Computed values

When the aqueous species Pt(C3H2O4)2²⁻ (square planar, singlet, ligand bound by 4 carboxyl O; ligand, in any protonation state: malonate) is calculated with B3LYP-D4/C-PCM with no outer waters, the bond length from Pt to the ligand's carboxyl O is 2.025 Å.